Calculated properties

Formula	Space group	Case	Theory	Remark	Result
orthorhombic Au-Cu-Sn compound AuCuSn$_{2}$	Pmma, orthorhombic	-	DFT (PBE)	-	average DOS within approximately ±0.2 eV of the Fermi level 0.348 states/eV per atom
Ge9C	Imm2	-	DFT (PBE)	doubtful	average DOS within approximately ±0.2 eV of the Fermi level 0.056 states/eV per atom
TiW4	Fmmm	-	DFT (PBEsol)	-	average DOS within approximately ±0.2 eV of the Fermi level 0.681 states/eV per atom
tetragonal Fe-Co-Pd compound Fe$_{3}$Co$_{2}$Pd	P4/mmm, tetragonal	in the unit cell of Fe$_{3}$Co$_{2}$Ni	optB88-vdW	-	average DOS within approximately ±0.2 eV of the Fermi level 1.046 states/eV per atom; degree of spin polarisation around E$_{F}$ -73.27 %; largest atomic spin magnetic moment 2.682 μ_B